Simulation summary

amorphous SiO2 with 4.1 OH per nm², tricarbonyl(cycloheptatriene)molybdenum adsorbed on a full inhibitor layer of bis(dimethylamino)dimethylsilane (bound by SiMe2(NMe2)2 + H* → SiC4H12N* + C2H7N; 2.1 per nm²), 1.45 nm² cell by ωB97M-V//r²SCAN+rVV10 (remark: not checked against measurements; one patch of a glass that a learned potential made; the slab has a lower form) -> adsorption energy of the intact molecule, negative when bound -0.92 eV
clean W(110) surface, HfI4 adsorbed on a full inhibitor layer of bis(dimethylamino)dimethylsilane (bound by SiMe2(NMe2)2 → SiC4H12N* + C2H6N*; 1.3 per nm²), less one molecule per cell,, 1.48 nm² supercell by rev-vdW-DF2//r²SCAN+rVV10 (remark: not checked against measurements) -> adsorption energy of the intact molecule, negative when bound -3.99 eV
β-Si3N4(0001) with 6.0 OH and 6.0 NH per nm², bis(ethylcyclopentadienyl)ruthenium adsorbed on a full inhibitor layer of (dimethylamino)trimethylsilane (bound by SiMe3(NMe2) + H* → SiC3H9* + C2H7N; 2.0 per nm²), 1.50 nm² cell by HSE06-D3(BJ)//r²SCAN+rVV10 (remark: not checked against measurements; the slab has a lower form) -> adsorption energy of the intact molecule, negative when bound -0.70 eV
clean Ru(0001) surface, TiCl4 adsorbed on a full inhibitor layer of aniline (bound by aniline → C6H6N* + ½ H2; 1.9 per nm²), less one molecule per cell,, 1.57 nm² supercell by rev-vdW-DF2//r²SCAN+rVV10 (remark: not checked against measurements) -> adsorption energy of the intact molecule, negative when bound -2.90 eV